DFT results

Within B3LYP-D4/C-PCM with 12 explicit outer waters, the [ZnF2(H2O)4] species in an aqueous medium (octahedral, singlet) is found to have a mean length of the Zn–F bonds of 2.080 angstrom, a mean zinc–oxygen distance for inner-sphere water ligands of 2.141 angstrom, a no. of H-bonds donated to outer H₂O of 7 and a count of accepted hydrogen bonds from outer-sphere water of 7.

Within B3LYP-D4/C-PCM with 12 explicit outer waters, the aqueous species ZnF2(OH)(H2O)⁻ (tetrahedral, singlet) is found to have a mean length of the Zn–F bonds of 1.950 angstrom, a mean bond length ⟨Zn–OH⟩ of 1.931 angstrom, a mean zinc–oxygen distance for inner-sphere water ligands of 2.031 angstrom, a no. of H-bonds donated to outer H₂O of 3 and a count of accepted hydrogen bonds from outer-sphere water of 6.

aqueous [ZnF(OH)(H2O)3] (trigonal bipyramidal, singlet) was studied in B3LYP-D4/C-PCM with 12 explicit outer waters, where its mean length of the Zn–F bonds equals 1.997 angstrom, its mean bond length ⟨Zn–OH⟩ equals 1.946 angstrom, its mean zinc–oxygen distance for inner-sphere water ligands equals 2.144 angstrom, its no. of H-bonds donated to outer H₂O equals 5 and its count of accepted hydrogen bonds from outer-sphere water equals 7.

aqueous [ZnF3(OH)(H2O)]²⁻ (trigonal bipyramidal, singlet) was studied in B3LYP-D4/C-PCM with 12 explicit outer waters, where its mean length of the Zn–F bonds equals 2.007 angstrom, its mean bond length ⟨Zn–OH⟩ equals 1.956 angstrom, its mean zinc–oxygen distance for inner-sphere water ligands equals 2.326 angstrom, its no. of H-bonds donated to outer H₂O equals 2 and its count of accepted hydrogen bonds from outer-sphere water equals 10.